DFT results

| Crystal | Symmetry | System | Functional | Remark | Result |
|---|---|---|---|---|---|
| AuInS | P21/c | n-type conduction | HSE06 + SOC | - | Seebeck coefficient at room temperature and a carrier concentration of 1e+18 cm⁻³ -515 uV/K; Seebeck coefficient at room temperature and a carrier concentration of 1e+19 cm⁻³ -318 uV/K; Seebeck coefficient at room temperature and a carrier concentration of 1e+20 cm⁻³ -136 uV/K; Seebeck coefficient at room temperature and a carrier concentration of 1e+21 cm⁻³ -39 uV/K |
| Ba2MnO6U | Fm-3m | - | r²SCAN+U | - | calculated Eg (direct) 1.12 eV; calculated band-gap energy (incl. SOC) 1.03 eV |
| ClGa4La3 | I4/mcm | - | HSE06 + SOC | - | intrinsic carrier concentration ni at room temperature 9.2e+20 cm^-3; intrinsic carrier concentration ni at T = 600 K 9.7e+20 cm^-3; intrinsic carrier concentration ni at T = 900 K 1e+21 cm^-3 |
| AgBiS8Y4 | R3m | at 300 K | r²SCAN+rVV10 | - | lattice contribution to the thermal conductivity parallel to a 1.7 W m-1 K-1; lattice contribution to the b-axis thermal conductivity 1.7 W m-1 K-1; lattice part of the thermal conductivity along c 1.7 W m-1 K-1 |
| Mn2Ge | P63/mmc | - | DFT (r2SCAN) | - | vibrational free energy at 50 K 30 meV/atom; vibrational free energy at 100 K 27 meV/atom; vibrational free energy at 200 K 8 meV/atom; vibrational free energy at 298 K -21 meV/atom; vibrational free energy at 600 K -155 meV/atom; vibrational free energy at 1000 K -391 meV/atom |
| Ba2ScGaS5 | Cmc21 | - | r²SCAN and r²SCAN+rVV10 | - | largest linear electro-optic coefficient 2.18 pm/V; largest product of the cubed refractive index and the Pockels coefficient 25.8 pm/V; largest electro-optic n³r normalised to the permittivity along the field 2.17 pm/V |
| alpha-MgPd3 | I4/mmm | - | DFT (r2SCAN) | - | phonon energy at which the cumulative resistivity at 77 K reaches 50% of its total 12 meV |
| GaGeSb | P-3m1 | - | r²SCAN+rVV10 | may be too low, without LO-TO splitting | ω_max 256 cm⁻¹ |
| ordered Ga0.25Al0.75N | Pm | - | DFT (r2SCAN) | - | average phonon frequency of the Ga atoms 246 cm⁻¹; average phonon frequency of the Al atoms 435 cm⁻¹; average phonon frequency of the N atoms 619 cm⁻¹ |
| F6MgO2V2 | P1 | at 600 K | r²SCAN+U | - | median mean free path of heat carriers 5.8 nm; median group speed of heat-conducting phonon modes 2.6 km/s; median phonon scattering time for heat-carrying modes 2.0 ps |
| PdSe2 | C2/c | at 600 K | DFT (r2SCAN) | - | median mean free path of heat carriers 23 nm; median group speed of heat-conducting phonon modes 1.9 km/s; median phonon scattering time for heat-carrying modes 11 ps |
| B2 GaRu | Pm-3m | - | DFT (r2SCAN) | - | one-dimensional rms displacement of Ru atoms at 298 K 0.070 Å; one-dimensional rms displacement of Ga atoms at 298 K 0.069 Å |